Computed values

MnNp2Cl8 in C2/m, 237Np Mössbauer spectrum by r2SCAN+rVV10 -> Np IS vs. NpAl2 31 mm/s
CaLaAg in I4mm by r²SCAN -> EFG tensor eigenvalue Vzz for Ca -0.50 ×10²¹ V/m², EFG asymmetry (Ca) 0.00, Ca NQCC (absolute value) 0.495 MHz, Ca NQR frequency ν_NQR (highest line) 0.106 MHz, EFG tensor eigenvalue Vzz for La -5.59 ×10²¹ V/m², EFG asymmetry (La) 0.00